Computed values

According to r²SCAN, polar orthorhombic (Pca21) HfO₂ with V on 6.25% of the cation sites and N on 3.12% of the anion sites (σ = 0, Hf₃₀V₂O₆₂N₂ SQS (one configuration), homogeneous P reversal through Pbcm, O anions traversing the metal planes) (remark: the same calculation in r2SCAN+rVV10 missed its lab check; real films switch at far lower fields) has an intrinsic coercive field from the maximum slope of the switching path, forward of 17.4 MV/cm and an Ec,int from the path's maximum slope, backward direction of 17.3 MV/cm.
According to r2SCAN ΔSCF, an O atom (neighbours Zn at 1.90 Å (which has 4 O), Zn at 1.93 Å (4 O), In at 2.08 Å (5 O); 2.77 Å from the defect) at an O vacancy holding two H (charge 0; as two H on metals; the missing O was bonded to 1 In and 3 Zn; nearest metals Zn at 1.9 Å, Zn at 2.1 Å, Zn at 2.2 Å, In at 2.3 Å and Zn at 3.0 Å) in amorphous In-Zn mixed oxide with a molar In-to-Zn ratio of 1:3 (remark: not checked against measurements; a learned potential made the glass) has an O 1s binding energy relative to the average for oxygen in the defect-free film of -0.34 eV.
At the B2GP-PLYP-D3(BJ)//ωB97X-D3(BJ) level, the vapor-phase elimination of atomic Br from RhClBr₂ to give RhClBr (remark: not checked against measurements; a ground state's spin is unsure) shows a bond cleavage energy at 0 K of 2.02 eV.
According to RPBE//rev-vdW-DF2, the reaction Ru(CH2CHCHCH2)(PhEt)(g) + 11/3 O3(g) → Ru(s) + PhEt(g) + 4 CO2(g) + 3 H2O(g) (PhEt: ethylbenzene) (remark: this method missed its lab check, putting depositions too far uphill) has an electronic energy change of the reaction, ΔE of -29.46 eV, a Gibbs reaction energy at 200 °C, all gases at 1 bar each of -31.61 eV, a Gibbs reaction energy at 300 °C, all gases at 1 bar each of -32.09 eV and a Gibbs reaction energy at 400 °C, all gases at 1 bar each of -32.57 eV.
According to r2SCAN ΔSCF on r2SCAN+rVV10 geometries, a surface Zn atom (bonded to 3 O, and to O of the adsorbate; 1.3 Å below the adsorbate-free surface's top heavy atom) beside reacted acetic acid (split into C2H3O2 (on Zn) and H (on O)) on hydroxyl-terminated wurtzite ZnO(0001) with bridging OH at a surface density of 5.6 nm⁻² (surface coverage 0.92 nm⁻²) (remark: the slab has an unscreened polarization field; the slab's own field lowers the top's lines by roughly 0.2 eV against the substrate's; other products may be lower) has a binding energy offset of the zinc 2p3/2 photoemission peak from the substrate's own peak of 0.12 eV and an initial-state contribution to the substrate-referenced zinc 2p3/2 binding-energy shift of -0.03 eV.
At the r2SCAN+rVV10 level, Zn-doped rocksalt Al₀.₆₇Sc₀.₃₃N with 12.5% cation substitution and charge-compensating vacancies on 4.17% of the nitrogen sites (fully relaxed Al₂₆Sc₁₆Zn₆N₄₆ supercell, one special quasi-random structure) shows an ECN of N of 5.6 and a mean bond length around N of 2.095 Å.
At the r²SCAN level, a lithium–nitrogen defect pair (Liᵢ–N_O) in α-quartz SiO₂ (q = 0) (remark: such values missed their lab check) shows an O 1s initial-state CLS (binding-energy scale, perfect-crystal reference) of one atom at a distance of 3.6 Å from the defect centre of -0.46 eV and an O 1s initial-state CLS (binding-energy scale, perfect-crystal reference) of one atom at a distance of 3.8 Å from the defect centre of 0.17 eV.
At the HISS level, a silicon substitutional on nitrogen in GaN (net magnetization 0 μB (q = +3), 1 μB (q = +2)) (remark: it has rearranged away from the named sites; one charge is never the lowest (negative U); the same atoms are lower as another defect; such values missed their lab check) shows a vertical luminescence energy for conduction-band electron capture, initial defect charge +3 of 1.53 eV, a vertical photoionization energy for electron emission from charge state +2 of 2.91 eV, a vertical transition energy for radiative hole capture, initial charge state +2 of 1.15 eV and a vertical absorption energy for exciting a valence band electron to the defect at charge +3 of 2.53 eV.
At the transition-state theory on optB88-vdW//r2SCAN+rVV10 level, HfI4 adsorbed on clean TiSi₂(001) with the C54 structure (in-plane cell area 1.57 nm²) (remark: not checked against measurements; the slab has a lower form) shows an Arrhenius desorption activation energy of the intact molecule at 250 °C of 4.41 eV, a log10 of the rate constant for non-dissociative desorption in s⁻¹ at 150 °C of -33.9, a log10 of the rate constant for non-dissociative desorption in s⁻¹ at 250 °C of -23.8, a log10 of the rate constant for non-dissociative desorption in s⁻¹ at 350 °C of -17.0 and a log10 of the rate constant for non-dissociative desorption in s⁻¹ at 450 °C of -12.1.
At the harmonic transition-state theory on RPBE//rev-vdW-DF2 level, Si₂Cl₆* dissociation into SiCl₂SiCl₃* and Cl* on Si-terminated CoSi₂(111) with 2.7 preadsorbed Co atoms per nm² (slab cell with a surface area of 1.12 nm²) (remark: DFT didn't follow the whole path; the saddle is mainly another motion than the bond's breaking) shows a base-10 logarithm of the reactive sticking coefficient at 300 °C of -10.3.
According to harmonic transition-state theory on rev-vdW-DF2, the reaction H₂O* + F* → HF* + OH* on the Mo(110) surface (remark: this method missed its lab check on barriers) has a log10 of the forward rate coefficient in s⁻¹ per surface site at 200 °C, for unit coverages of the reactants of 8.1, a log10 of the forward rate coefficient in s⁻¹ per surface site at 300 °C, for unit coverages of the reactants of 8.9, a log10 of the forward rate coefficient in s⁻¹ per surface site at 400 °C, for unit coverages of the reactants of 9.5 and a lg(k_rev/s⁻¹) at 300 °C, site-normalised, unit coverages of 10.5.
At the optB86b-vdW level, bilayer SnSe₂ in the antiparallel AbC CbA configuration (compressed along the stacking direction at 1 GPa, stacking written bottom first, anions in caps) (remark: not checked against measurements; sensitive to the choice of valence shells) shows an enthalpy difference ΔH with respect to the AbC AcB stacking order of 176.85 meV per unit cell and a vdW gap d_vdW (atomic plane to atomic plane) of 3.613 Å.
At the r2SCAN+rVV10 level, AlH3(NMe3) adsorbed on hydroxylated α-Al2O3(0001), with 15.3 bridging OH per nm² (molecularly adsorbed at 0.73 per nm²) (remark: not checked against measurements) shows an adsorbate binding energy Eb (more negative = stronger binding) of -1.16 eV.
According to RPBE, a hydrogen–phosphorus defect pair (Hᵢ–P_Ge) in Ge (at the measured lattice, charge 0, C3v symmetry, local vibrational mode: the 3rd highest of 4, 2-fold degenerate) (remark: the structure may be metastable in r2SCAN) has a harmonic vibrational frequency (64-site supercell, single k-point) of 329 cm⁻¹.
At the binary-encounter-Bethe (BEB) theory on Hartree-Fock orbitals with an ωB97M-V threshold level, gaseous CCl2 (name: dichloromethylene) (remark: not checked against measurements) shows a Maxwellian electron-impact ionization rate coefficient at Te = 2 eV of 1.6e-16 m³/s, a Maxwellian electron-impact ionization rate coefficient at Te = 3 eV of 1.4e-15 m³/s, a Maxwellian electron-impact ionization rate coefficient at Te = 5 eV of 9.5e-15 m³/s and a Maxwellian electron-impact ionization rate coefficient at Te = 10 eV of 5.2e-14 m³/s.
According to transition-state theory on rev-vdW-DF2//r2SCAN+rVV10 (no better than guessing on published processes), the initial uptake of tetrakis(dimethylamido)hafnium after the inhibitor diethyl sulfide (100 Pa; a full layer wherever it stays) on clean ruthenium (0001) versus OH-terminated amorphous HfO₂ (6.7 OH/nm²) (p_precursor = 10 Pa) (remark: this method missed its lab check on sticking probabilities; first steps on ideal surfaces, not a film's selectivity; one patch of a glass that a learned potential made; this approach missed its lab check on selectivity; uptake on Ru(0001) is rough) has a base-10 logarithm of the uptake rate on Ru(0001) relative to HfO₂ at 150 °C of -15.6, a base-10 logarithm of the uptake rate on Ru(0001) relative to HfO₂ at 250 °C of -14.7 and a base-10 logarithm of the uptake rate on Ru(0001) relative to HfO₂ at 350 °C of -13.8.